DFT results

barium zincate (P3121, No. 152) | r2SCAN meta-GGA | density 5.79 g/cm³ | energy above competing phases -11 meV/atom | cohesive energy 4.54 eV/atom
ZnSc2S4 (Fd-3m) | AMSET without the carriers' screening of phonons (r2SCAN's bands fitted to HSE06's, with spin-orbit coupling) | share of polar phonons in the pure crystal's scattering of holes at 600 K 97 % | ratio of the best axis's peak power factor with holes at 600 K by AMSET to the worst axis's at that doping 1.0 | peak power factor with holes at 600 K by AMSET along the best axis 10.9 μW/(cm K²) | conductivity with 10¹⁹ holes per cm³ at 600 K by AMSET 14 S/cm | mobility with 10¹⁹ holes per cm³ at 600 K by AMSET 9 cm²/(V s)